DFT results

self-trapped holes (a peroxide at charge +2) in amorphous In-Ga oxide (In:Ga = 1:5), on atoms within a few Å of an O at the valence-band top, with original O–Ga bond lengths of 1.77 and 1.78 Å | HSE (remark: a learned potential made the glass; not checked against measurements, and a related check on crystals missed; one site in one model) | (2+/0) thermodynamic transition level below the conduction band edge: 2.02 eV | (2+/0) thermodynamic transition level above the valence band edge: 1.09 eV
a-InGaZnO4 (cooled at 270 K/ps) with interstitial O, at a site where it rests at charge 0 as a peroxide ion, with O bonded to Zn at 2.01 Å, Zn at 2.05 Å, In at 2.34 Å, and O bonded to Zn at 2.06 Å, Ga at 2.14 Å | HISS (remark: a learned potential made the glass; not checked against measurements, and a related check on crystals missed; a single hole may be bound too weakly; one site in one model; includes a lasting rearrangement of the glass; a lower form of another sort isn't counted) | (0/-) thermodynamic transition level below the conduction band edge: 1.05 eV | (0/-) thermodynamic transition level above the valence band edge: 2.28 eV
H interstitial in amorphous In-Si-O (In:Si = 5:1), sample-averaged | HSE (remark: a learned potential made the glass; not checked against measurements; the RPA puts such levels lower in energy) | thermodynamic transition level (+1/-1) below EC (most favorable site per charge state, only hydride configurations at q = -1): -1.01 eV
interstitial H in amorphous In-W-Zn oxide (In:W:Zn = 3:1:2), 155-atom sample no. 3 | HSE (remark: a learned potential made the glass; not checked against measurements; the RPA puts such levels lower in energy) | thermodynamic transition level (+1/-1) below EC (most favorable site per charge state, only hydride configurations at q = -1): -0.51 eV | CTL (+1/-1) depth from the CBM, most stable site at each charge: -0.13 eV
ferroelectric LiNbO3 (R3c), Ce on Li's site | HSE (remark: a less sure level; less sure for a partly filled d or f shell; the host's gap is unsure; not checked against measurements) | (2+/+) thermodynamic transition level below the conduction band edge: 0.69 eV
O_i in a-In-Ga-Zn-O (In:Ga:Zn = 1:2:1), at a site where it rests at charge 0 as a peroxide ion, with O bonded to Ga at 1.91 Å, Zn at 1.94 Å, and O bonded to Ga at 1.87 Å | r²SCAN (remark: a learned potential made the glass; not checked against measurements, and a related check on crystals missed; a single hole may be bound too weakly; one site in one model; includes a lasting rearrangement of the glass) | (-/2-) thermodynamic transition level below the conduction band edge: 0.92 eV | (-/2-) thermodynamic transition level above the valence band edge: 0.71 eV
molybdenite (MoS2) (P63/mmc), Al incorporated on the Mo sublattice (Al_Mo) | DD-RSH-CAM (remark: a lower state may be missing; this method missed its lab check) | (-/2-) thermodynamic transition level below the conduction band edge: 0.49 eV
nitrogen substituting for oxygen in amorphous indium gallium zinc oxide (In:Ga:Zn = 5:1:3), at an O site with original bond lengths of 1.91 and 1.99 Å (Zn–O) and 2.25 Å (In–O) | HSE06 (relaxed in HSE06) (remark: a learned potential made the glass; not checked against measurements, and a related check on crystals missed; one site in one model) | (+/0) thermodynamic transition level below the conduction band edge: -0.03 eV | (+/0) thermodynamic transition level above the valence band edge: 2.01 eV